First-principles data

Compound & Symmetry & Case & Functional & Remark & Result \\
\hline
B1 Co1 Ni1 & Ima2 & -1.6% biaxial strain in the (001) plane & DFT-PBEsol & - & longest distance from Co to its first shell of neighbours 2.641 Å; strain normal to the (001) plane 1.601 % \\
Al3 Co2 Cu1 Ru2 & P2/m & +3% biaxial strain in the (001) plane & DFT-PBE & - & longest distance from Co to its first shell of neighbours 2.563 Å; strain normal to the (001) plane -2.994 % \\
Co1 Mn1 Pd1 Pt1 & Pmmm & -0.8% uniaxial strain along [010] & DFT-PBE & - & longest distance from Co to its first shell of neighbours 2.718 Å; mean transverse strain 0.296 % \\
C1 Co2 S1 W2 & Pmn21 & +1% uniaxial strain along [010] & DFT-PBE & - & longest distance from Co to its first shell of neighbours 2.086 Å; mean transverse strain -0.804 % \\
B2 Co1 Fe1 Ni2 & Fmm2 & -2.4% uniaxial strain along [010] & DFT-PBEsol & - & longest distance from Co to its first shell of neighbours 2.671 Å; mean transverse strain 0.780 % \\
Co4 Cu1 Ni3 & Pmmm & +3% uniaxial strain along [010] & DFT (LDA) & - & longest distance from Co to its first shell of neighbours 2.492 Å; mean transverse strain -0.956 % \\
RuRhCo2 & Cmmm & - & DFT-PBEsol & - & longest distance from Co to its first shell of neighbours 2.585 Å \\
Ag1 Au2 Co1 & C2/m & +0.8% uniaxial strain along [100] & DFT-PBEsol & - & longest distance from Co to its first shell of neighbours 2.872 Å; mean transverse strain -0.307 % \\
orthorhombic CoSb2 & - & +1% uniaxial strain along [010] & DFT-PBEsol & - & longest distance from Co to its first shell of neighbours 2.531 Å; mean transverse strain -0.178 % \\
FeCo2Pt & Cm & +0.75% uniaxial strain along [001] & DFT-PBE & - & longest distance from Co to its first shell of neighbours 2.760 Å; mean transverse strain -0.191 % \\
Ti2Ta2NbCo5 & P4/mmm & +3% biaxial strain in the (110) plane & DFT-PBEsol & doubtful & longest distance from Co to its first shell of neighbours 3.157 Å \\
Co2 Fe4 Ni1 Pt1 & Amm2 & -3.6% uniaxial strain along [100] & DFT-PBEsol & - & longest distance from Co to its first shell of neighbours 2.899 Å; mean transverse strain 1.227 % \\
Co2 Fe5 Ni1 Pd2 & Amm2 & -1% uniaxial strain along [100] & DFT-PBEsol & - & longest distance from Co to its first shell of neighbours 2.865 Å; mean transverse strain 0.351 % \\
Co5 Fe6 Ni1 & Pmmm & +0.8% uniaxial strain along [010] & DFT-PBE & - & longest distance from Co to its first shell of neighbours 2.472 Å; mean transverse strain -0.331 % \\
Co3 Fe2 Pt1 & Cmmm & -1% biaxial strain in the (001) plane & DFT-PBE & - & longest distance from Co to its first shell of neighbours 2.998 Å; strain normal to the (001) plane 1.469 % \\
Co1 Cu1 Sb6 & Pmn21 & +4.5% uniaxial strain along [010] & PBE+D3(BJ) & - & longest distance from Co to its first shell of neighbours 2.691 Å; mean transverse strain -2.010 % \\